1. Sn₂PdMg₂(101) surface in I4₁/amd, No. 141, film 9.1 angstroms in thickness: r²SCAN density of states within about 0.2 eV of the Fermi level 0.194 states/eV per atom
2. Y2ZnAl in P4/mmm, (110) surface, 5.0 Å film: WC (remark: doubtful) density of states within about 0.2 eV of the Fermi level 1.138 states/eV per atom
3. PtIr₂Sc₄(101̄1) surface in R3̄m, No. 166, film 11.5 angstroms in thickness: r²SCAN density of states within about 0.2 eV of the Fermi level 0.698 states/eV per atom
4. TaV4Ga3 in Immm, (100) surface, 8.5 Å film: r²SCAN density of states within about 0.2 eV of the Fermi level 0.684 states/eV per atom
5. NbPd in P4/mmm: BLYP density of states within about 0.2 eV of the Fermi level 0.837 states/eV per atom, mean Fermi velocity 4.942 10⁵ m/s
6. AlPt₂ScCa(100) surface in I4̄m2, No. 119, film 12.5 angstroms in thickness: r2SCAN+SOC density of states within about 0.2 eV of the Fermi level 0.517 states/eV per atom
7. Zn₂PdMg₄, (0001) thin film, ≈7-Å-thick layer with the outermost Mg substituted by In, indices in the ordered crystal's lattice basis: optB88-vdW (remark: doubtful) density of states within about 0.2 eV of the Fermi level 0.506 states/eV per atom
8. Sn₂In, (001) thin film, thickness ~7 Å, Sb replacing the outermost Sn atoms: sX-LDA (remark: doubtful) density of states within about 0.2 eV of the Fermi level 0.564 states/eV per atom
9. TiNbGe2Si2 in C2, (100) surface, 8.5 Å film: GGA-PBEsol density of states within about 0.2 eV of the Fermi level 0.583 states/eV per atom
10. SrLaAg2Ge2 in P-3m1, (11-20) surface, 6.8 Å film: HSE density of states within about 0.2 eV of the Fermi level 0.554 states/eV per atom
11. Zn₅AuPd₄(110) surface in P4/mmm, No. 123, film 4.1 angstroms in thickness: GGA-PBEsol density of states within about 0.2 eV of the Fermi level 0.408 states/eV per atom
12. ZnPt₅Ta₄(101) surface in P4/mmm, No. 123, film 11.1 angstroms in thickness: HISS density of states within about 0.2 eV of the Fermi level 0.427 states/eV per atom
13. AuIn in Cmcm, (001) surface, 8.5 Å film: r²SCAN density of states within about 0.2 eV of the Fermi level 0.423 states/eV per atom
14. Sc₂Y₂La in P4/mbm, No. 127: AM05 density of states within about 0.2 eV of the Fermi level 1.577 states/eV per atom
15. Zr4VCN4 in I4mm, (110) surface, 6.8 Å film: r²SCAN density of states within about 0.2 eV of the Fermi level 0.273 states/eV per atom, spin polarisation near the Fermi level 11.34 %, largest spin moment on one atom 1.482 μB
16. LaZnAl in Imm2, (100) surface, 4.6 Å film: WC density of states within about 0.2 eV of the Fermi level 1.173 states/eV per atom